PBEsol run on WMo2 (space group P-3m1, #164), +3% uniaxial strain along [0001] finished: strain averaged over the two transverse directions = -0.889 %
PBEsol run on TiMo2Ni9 (space group R3m, #160), -0.5% uniaxial strain along [0001] finished: strain averaged over the two transverse directions = 0.130 %
PBEsol run on Sc2BiAlO6 (space group R3, #146), -2% uniaxial strain along [0001] finished: strain averaged over the two transverse directions = 0.534 %
PBEsol run on Zn4S3Se (space group P3m1), +2% uniaxial strain along [11-20] finished: strain averaged over the two transverse directions = -0.603 %
PBEsol run on NiAs-type molybdenum mononitride (space group P6_3/mmc, #194), +0.75% uniaxial strain along [1-100] finished: strain averaged over the two transverse directions = -0.183 %
PBE run on ordered In0.25Ga0.25Al0.5P (space group P-42m, #111), -2.4% uniaxial strain along [001] finished: strain averaged over the two transverse directions = 0.794 %
r²SCAN run on RbSn2P3O12 (space group R-3), +1.6% uniaxial strain along [0001] finished: strain averaged over the two transverse directions = -0.576 %
PBEsol run on Sr2Hg4TlIn (space group R-3m), -3.6% uniaxial strain along [0001] finished: strain averaged over the two transverse directions = 1.244 %
PBEsol run on Mo3CrN4 (space group P-3m1, #164), -1.6% uniaxial strain along [1-100] finished: strain averaged over the two transverse directions = 0.389 %
PBE run on 6H-zinc sulphide, -4.5% uniaxial strain along [0001] finished: strain averaged over the two transverse directions = 1.123 %
LDA run on Fe3Co2Ni (space group P4/mmm, #123), +1% uniaxial strain along [001] finished: strain averaged over the two transverse directions = -0.464 %
PBEsol run on ordered MgS0.875Se0.125 (space group P3m1, #156), -0.5% uniaxial strain along [0001] finished: strain averaged over the two transverse directions = 0.150 %
PBEsol run on ordered Hg0.5Zn0.5S0.375Te0.625 (space group P3m1, #156), +1.2% uniaxial strain along [1-100] finished: strain averaged over the two transverse directions = -0.405 %
PBEsol run on Ti2ZrSnO8 (space group I-4), +1.2% uniaxial strain along [001] finished: strain averaged over the two transverse directions = -0.230 %
LDA run on Co2Ag3Cu11 (space group P3m1), -0.8% uniaxial strain along [0001] finished: strain averaged over the two transverse directions = 0.220 %
PBE run on LuY2Ni3Sb3 (space group P3m1, #156), +2% uniaxial strain along [11-20] finished: strain averaged over the two transverse directions = -0.486 %